Computed values

Crystal & Method & Remark & Migration barrier of the pair of substitutional Ti and a vacancy on Cu sites (along [1-20]) [eV] \\
\hline
Ti grain-boundary diffusion in fcc Cu along the Σ5 (210)[001] symmetric tilt boundary & GGA-PBEsol & the same calculation in r2SCAN missed its lab check; may depend on the cell's width & 1.71 \\